A cobalt-for-iron substitution in Li2Fe2PAs (P4mm, no. 99) (on 1 of 8 sublattice sites) was studied in DFT-PBEsol, where its near-Fermi-level density of states (DOS, window half-width ≈ 0.4 eV) equals 0.459 states/eV per atom, its spin polarization ratio near the Fermi energy equals -8.52 %, its net magnetic moment of the simulation cell (spin only) equals 0.719 μB and its largest local magnetic moment (spin contribution) equals 0.307 μB.
Li2FeCoO4 (R-3m, no. 166) was studied in DFT (r2SCAN), where its largest local magnetic moment (spin contribution) equals 3.850 μB.
Within AM05, rhombohedral elemental bismuth (R-3m, no. 166) (remark: doubtful: the k-mesh, or the interpolation on it, may be too coarse) is found to have a near-Fermi-level density of states (DOS, window half-width ≈ 0.2 eV) of 0.047 states/eV per atom.
The (10-10) surface of hcp Hf (P63/mmc) (11.0 Å film) was studied in DFT (r2SCAN), where its near-Fermi-level density of states (DOS, window half-width ≈ 0.2 eV) equals 1.241 states/eV per atom.